Simulation summary

A C atom (bonded to H and C, and to O of the surface) of intact adsorbed C2H2 on clean α-Al2O3(0001) surface (adsorbed at an areal density of 0.73/nm²) was studied in HSE06 ΔSCF on r2SCAN+rVV10 geometries (remark: not checked against measurements), where its C 1s core-level shift with respect to C bound to H and another C in gaseous C2H2 equals -0.75 eV. Interstitial F at the core of the 30° Shockley partial dislocation with P core atoms in cubic indium monophosphide (space group F-43m, no. 216) (Burgers vector 1/6⟨112⟩, line along ⟨110⟩, glide plane (111), core structure: glide set, with its core atoms paired along the line, one defect per 16.7 Å of line) was studied in r²SCAN, where its shortest interatomic distance from F in the bulk crystal (charge state -1) equals 2.41 Å and its Lowdin charge of F, bulk defect in charge state -1 equals -0.54 e. An ordered monolayer of the thiol C6H5F9S (R-SH → RS* + ½ H2, R = 1H,1H,2H,2H-perfluorohexyl) on adsorbate-free Pt(111) surface was studied in optB88-vdW on rev-vdW-DF2 geometries (remark: not checked against measurements; a small difference, which magnifies errors), where its reaction energy ΔE_r per molecule inserted into the monolayer (from 2.50 to 3.00 molecules/nm², negative if downhill) equals -1.8 eV and its reaction energy ΔE_r per molecule inserted into the monolayer (from 3.00 to 3.75 molecules/nm², negative if downhill) equals -2.1 eV. An O atom (neighbours Ga at 1.82 Å (which has 4 O), Zn at 1.95 Å (4 O), In at 2.09 Å (3 O); 2.6 Å from the defect) at an O vacancy (charge 0; the missing O was bonded to 1 In and 3 Zn; nearest metals In at 1.4 Å, Zn at 1.7 Å, Zn at 2.1 Å, Zn at 2.4 Å and Ga at 3.7 Å) in amorphous InGaZnO4 generated with a cooling rate of 270 K/ps (convolved with a 1 eV broadening function, energies calibrated on the observed peak of ZnO) was studied in LAK with a full core hole on r2SCAN geometries (remark: such values missed their lab check; a learned potential made the glass), where its O K-edge absorption threshold (taken at a cross-section of 0.25 Mb) equals 531.76 eV, its O K-edge absorption centroid position in the 528–548 eV window equals 538.59 eV, its energy position of peak 1 of 3 in the O K-edge X-ray absorption near-edge structure equals 534.9 eV, its hν at the 2nd of 3 O K-edge absorption maxima equals 541.6 eV and its O K-edge absorption peak energy (3rd of 3 peaks) equals 546.6 eV. Random substitution of rhodium by tin in cubic elemental rhodium (space group Fm-3m, no. 225) (N_defects/N_sites = 2.9/100) was studied in GGA-PBEsol, where its root mean square deviation (RMSD) of atomic positions from the lattice sites equals 0.04 Å and its ε_max, largest principal strain against the volume-matched perfect crystal, in any cell, ±2 pp equals 0.2 %. Within TASK on r2SCAN geometries, mercury-doped InP (F-43m) with a dopant concentration of 3.1×10²⁰ atoms/cm³ (1.56% of the indium replaced) (periodically repeated neutral impurity, at the pure host's r2SCAN+rVV10 lattice constants, SOC not included) (remark: the same calculation in HSE06 missed its lab check) is found to have a shift of the absorption edge to higher energy of 0.134 eV, a hole optical effective mass of 0.524 mₑ and a bare free-carrier plasmon energy of 0.898 eV. A Zn atom (neighbours O at 1.98, 2.03, 2.13 and 2.39 Å; H at 1.69 Å; nearest metal Zn at 2.84 Å; 1.69 Å from the defect) at interstitial H (charge -1; as H on metal; nearest metals Zn at 1.7 Å, Zn at 1.9 Å, Zn at 2.0 Å, Zn at 3.1 Å and Zn at 3.4 Å) in amorphous In-Ga-Zn oxide (In:Ga:Zn = 1:3:6) was studied in LAK on r2SCAN geometries (remark: such values missed their lab check; a learned potential made the glass; usually not the lowest form at this charge; includes a lasting rearrangement of the glass), where its electric quadrupole interaction constant C_Q(⁶⁷Zn) equals -19.6 MHz and its η (EFG) equals 0.39. Within HSE06-D3//r2SCAN+rVV10, atomic nitrogen on the bare GaSb(110) surface (areal density of adsorbates: 0.63 nm⁻²) (remark: the same calculation in r2SCAN+rVV10 missed its lab check; a bond of the surface opens) is found to have an adsorbate binding energy E_b (more negative = stronger binding) of -3.25 eV and an E(adsorbate/surface) − E(surface) − ½E(N2) of 1.66 eV. Within LAK with a full core hole on r2SCAN geometries, an O atom (neighbours Zn at 1.98 Å (which has 4 O), In at 2.11 Å (5 O), In at 2.16 Å (5 O), In at 2.22 Å (5 O)) in amorphous In-Zn oxide (In:Zn = 2:1) (defect-free, quenched sample 4, 1 eV broadening, energy scale calibrated to ZnO's measured peak) (remark: such values missed their lab check; a learned potential made the glass) is found to have an O K-edge absorption threshold (taken at a cross-section of 0.25 Mb) of 531.95 eV, an O K-edge absorption centroid position in the 528–548 eV window of 538.20 eV, an energy position of peak 1 of 2 in the O K-edge X-ray absorption near-edge structure of 533.4 eV and a hν at the 2nd of 2 O K-edge absorption maxima of 538.4 eV. An ordered monolayer of the phosphonic acid C2H7O3P (R-PO(OH)2 → RPO3H* + ½ H2, R = ethyl) on unmodified RuAl (110) surface (3.19 molecules/nm², 2 per cell) was studied in optB88-vdW on rev-vdW-DF2 geometries (remark: not checked against measurements; r2SCAN+rVV10's magnetism here may be an artefact; noisy by about 0.05 eV), where its WF of the uncoated surface equals 4.92 eV. The reaction O-In(acac)2* + H2O → O-In(OH)(acac)* + Hacac (co-reactant's ligand exchange; following O-H* + In(acac)3 → O-In(acac)2* + Hacac; the grafted In is bonded to one O and one OH of the surface) on OH-terminated α-cristobalite SiO2(101) with 4.9 OH nm⁻² as single silanols (cell area 1.63 nm²) was studied in transition-state theory on HSE06-D3(BJ)//r2SCAN+rVV10 (remark: r2SCAN+rVV10 missed its lab check on barriers; a higher saddle may lie on the way; a lower path may exist; the products lie above the transition state), where its log10 of the number of barrier crossings per second per free site from the gas at 1 Torr and 100 °C equals -0.2, its log10 of the number of barrier crossings per second per free site from the gas at 1 Torr and 200 °C equals 0.1, its log10 of the number of barrier crossings per second per free site from the gas at 1 Torr and 300 °C equals 0.3, its log10 of the number of barrier crossings per second per free site from the gas at 1 Torr and 400 °C equals 0.5, its common logarithm of the rate coefficient in s⁻¹ for reaction from the adsorbed state at T = 100 °C equals 0.5 and its common logarithm of the rate coefficient in s⁻¹ for reaction from the adsorbed state at T = 200 °C equals 3.1. Within RPBE//r2SCAN+rVV10, the etch step *Ga + *AsH + HF(g) + NH3(g) → *Ga-F + *AsH-H + NH3(g) (HF splitting its H-F bond over Ga and AsH, with NH3 as the proton's relay) on GaAs(110), with one OH on each top Ga and one H on each top As (1.35 nm² cell) (remark: not checked against measurements; a better way to the gas may need less; other bonds change too; the surface is metastable, as it has a lower form) is found to have an energy of the desorbed gaseous product relative to its adsorbed state of 0.27 eV. Within r²SCAN, an interstitial Sn impurity in hydrogenated silicon carbonitride dielectric (amorphous SiCN:H, [H] = 21 at.%) (in the +1 charge state, mean over the most stable site of each cell) (remark: this method missed its lab check; the glass is a bond-switching model; the guest binds to a flaw of the glass in some cells; charge or spin leaves the guest in some cells) is found to have a distance between Sn and the closest atom of 2.01 Å. A freestanding 1.19 nm (111) film of cubic gold (space group Fm-3m, no. 225) (slab of 5 atomic layers, ordered Cl adlayer (6.8 atoms/nm²) on the top surface, 300 K, transport along [10-1]) was studied in RPBE on rescaled r2SCAN geometries (remark: not checked against measurements; the adsorbed atoms are so close that they probably repel and overlap), where its G_ball/W (ΔE_F = -0.2 eV) equals 9.65 G₀/nm, its G_ball/W (ΔE_F = -0.1 eV) equals 9.96 G₀/nm, its G_ball/W (ΔE_F = +0.1 eV) equals 10.0 G₀/nm and its G_ball/W (ΔE_F = +0.2 eV) equals 9.70 G₀/nm. O_i near the a-Al2O3/a-In3GaZn2O8 interface (1.5 Å inside a-Al2O3 from interface 2, coordinated by 2 O (q = +2) or by 2 Al and 1 Ga (q = -2)) was studied in TASK (remark: one site in one model; not converged with the cell's size; its depth differs with its charge; the same calculation in HSE06 missed its lab check), where its effective U for charge state +1 equals 0.69 eV. Within optB88-vdW//rev-vdW-DF2, the reaction SiH3N(CH3)2* → N(CH3)2* + SiH3* on Ru/Si-terminated CsCl-type RuSi(110) precovered with 2.1 tmm per nm² (0.97 nm² cell, tmm: trimethylenemethane) (remark: the same calculation in rev-vdW-DF2 missed its lab check on clean surfaces' barriers; an adsorbed state may be short-lived; it may split as it lands; the layer rearranges into a higher form than its reference, and a lower one may exist; only an estimate, as no saddle converged) is found to have a reaction barrier measured from the adsorbed reactant of 1.62 eV.